GePb2SiC3Sn [Pmm2] by DFT-r2SCAN => mean distance from Pb to its 2 nearest neighbours 2.306 Å